Computed values

According to vdW-DF3-opt1, the (100) surface of BiF3 (Pnma) (13.0 Å film) has a CBM depth below vacuum of 3.22 eV.